DFT-HSE06 gives the (0 0 1) surface plane of orthorhombic tantalum iridium silicide (TaIrSi) (space group Pnma) (3.6 Å thin film) (remark: doubtful: it includes the strain energy of another functional's geometry) a surface formation energy of 2.95 J m-2.
DFT-HSE06 gives the (1 1 0) surface plane of tetragonal V-Cr-Ni compound V5Cr4Ni (space group P4/mmm) (4.1 Å thin film) (remark: doubtful: it includes the strain energy of another functional's geometry) a surface formation energy of 3.06 J m-2.
MACE-MPA-0 (machine-learned potential) gives the (11-20) surface plane of rhombohedral Pt-Ag compound PtAg3 (space group R-3m) (4.2 Å thin film) a surface formation energy of 1.15 J m-2.
vdW-DF3-opt2 predicts that the (0001) surface plane of rhombohedral Ta-Nb compound Ta2Nb5 (space group R-3m) (6.6 Å thin film) has a surface formation energy of 2.95 J m-2.
DFT-HSE06 predicts that the (10-10) surface plane of trigonal scandium zirconium nitride (ScZr2N3) (space group P-3m1) (8.3 Å thin film) (remark: doubtful: it includes the strain energy of another functional's geometry) has a surface formation energy of 3.14 J m-2.
DFT-r2SCAN gives the (3 1 1) surface plane of bcc Au (9.3 Å thin film) a surface formation energy of 0.95 J m-2. In the lab, Au (Fm-3m) shows a mean surface energy of 1.37 J/m² (measurement temperature uncertain).
r2SCAN+D3(BJ)-ATM predicts that the (110) surface of Ta2Ir2AlSb (space group I-42d) (4.3 Å film) has a surface formation energy of 2.42 J m-2.
r2SCAN+rVV10 predicts that the (1 0 0) surface plane of tetragonal cesium copper fluoride (CsCuF3) (space group P4/mbm) (12.9 Å thin film) has a surface formation energy of 0.43 J m-2.
HISS+SOC predicts that the (11-20) surface plane of rhombohedral HgZn4STe4 (space group R3m) (6.4 Å thin film) (remark: doubtful: it includes the strain energy of another functional's geometry) has a surface formation energy of 0.24 J m-2.
DFT (LDA) predicts that the (1 1 0) surface plane of cubic Ir-Zn-Al compound Ir2ZnAl (space group Fm-3m) (10.6 Å thin film) (remark: doubtful: it includes the strain energy of another functional's geometry) has a surface formation energy of 2.49 J m-2.
HISS gives the (100) surface of In5N2P2Sb (space group I-4m2) (3.9 Å film) (remark: doubtful: it includes the strain energy of another functional's geometry) a surface formation energy of 0.44 J m-2.
DFT-HSE06 predicts that the (1 0 0) surface plane of tetragonal lanthanum copper oxide (La4Cu2O) (space group I4/mmm) (12.3 Å thin film) (remark: doubtful: it includes the strain energy of another functional's geometry) has a surface formation energy of 0.88 J m-2.
MS-B86bl gives the (11-20) surface plane of trigonal Ca-Mg-Y compound Ca3Mg4Y2 (space group P-3m1) (11.0 Å thin film) (remark: doubtful: it includes the strain energy of another functional's geometry) a surface formation energy of 0.70 J m-2.
MACE-MPA-0 (machine-learned potential) predicts that the (1 1 0) surface plane of tetragonal NbW2Ge2Si4 (space group I4mm) (4.6 Å thin film) has a surface formation energy of 1.54 J m-2.
DFT-r2SCAN gives the (110) surface of Ti2WCu (space group P4/mmm) (4.5 Å film) a surface formation energy of 2.22 J m-2.
DFT-PBEsol predicts that the (10-10) surface plane of rhombohedral Co-Zn compound Co3Zn (space group R-3m) (5.1 Å thin film) has a surface formation energy of 2.33 J m-2.
PET-OMAD-S (machine-learned potential) predicts that the (11-20) surface plane of trigonal NbTi2SiC4 (space group P3m1) (4.9 Å thin film) has a surface formation energy of 2.00 J m-2.
DFT-HSE06 predicts that the (1 0 1) surface plane of tetragonal Sr-Ga compound SrGa6 (space group P4/nbm) (4.8 Å thin film) (remark: doubtful: it includes the strain energy of another functional's geometry) has a surface formation energy of 0.64 J m-2.
LDA+U gives the (1 1 0) surface plane of tetragonal hafnium iron platinum antimonide (Hf2FePtSb2) (space group I-42d) (8.8 Å thin film) (remark: doubtful: it includes the strain energy of another functional's geometry) a surface formation energy of 1.93 J m-2.
DFT-PBEsol gives the (1 0 0) surface plane of tetragonal ordered Mg0.5Cd0.5S (space group P-4m2) (18.3 Å thin film) a surface formation energy of 0.53 J m-2.
PET-OMAD-S (machine-learned potential) predicts that the (1 0 1) surface plane of tetragonal Zr-Au-Ag compound Zr4AuAg (space group P4/mmm) (12.5 Å thin film) has a surface formation energy of 1.86 J m-2.
MACE-MPA-0 (machine-learned potential) gives the (1 1 0) surface plane of monoclinic calcium gallium silicide (Ca8Ga2Si) (space group C2/m) (9.9 Å thin film) a surface formation energy of 0.59 J m-2.
EAM (force field) predicts that the (100) surface of TiPtAuCu (space group I-4m2) (7.8 Å film) has a surface formation energy of 1.59 J m-2.
DFT-HSE06 predicts that the (110) surface of YNiF5 (space group C2/c) (10.1 Å film) (remark: not the ground state) has a surface formation energy of 0.82 J m-2.
PET-OMat-S (machine-learned potential) gives the (10-10) surface plane of trigonal Sr-Mg-Au-Ga compound SrMgAu2Ga2 (space group P-3m1) (3.9 Å thin film) a surface formation energy of 0.87 J m-2.
sX-LDA gives the (110) surface of IrRhAl2 (space group Fm-3m) (10.5 Å film) (remark: doubtful: it includes the strain energy of another functional's geometry) a surface formation energy of 2.14 J m-2.
DFT-HSE06 gives the (0 0 1) surface plane of orthorhombic palladium boride (Pd2B) (space group Pnnm) (7.8 Å thin film) (remark: doubtful: it includes the strain energy of another functional's geometry) a surface formation energy of 1.98 J m-2.
DFT-HSE06 gives the (10-11) surface plane of rhombohedral Mg-Y-Cu compound Mg4YCu2 (space group R-3m) (8.1 Å thin film) (remark: doubtful: it includes the strain energy of another functional's geometry) a surface formation energy of 0.97 J m-2.
DFT-PBEsol predicts that the (010) surface of Mg2C3 (space group C2/m) (11.6 Å film) has a surface formation energy of 0.78 J m-2.
DFT (LDA) predicts that the (1 1 0) surface plane of cubic ruthenium platinum phosphide (RuPtP) (space group F-43m) (11.8 Å thin film) (remark: doubtful: it includes the strain energy of another functional's geometry) has a surface formation energy of 2.16 J m-2.
optPBE-vdW gives the (11-20) surface plane of rhombohedral potassium osmium fluoride (KOsF6) (space group R-3) (3.8 Å thin film) (remark: doubtful: it includes the strain energy of another functional's geometry) a surface formation energy of 0.22 J m-2.
DFT-r2SCAN predicts that the (0 1 0) surface plane of monoclinic lithium calcium gallium nitride (LiCaGaN2) (space group P21/c) (3.4 Å thin film) has a surface formation energy of 1.33 J m-2.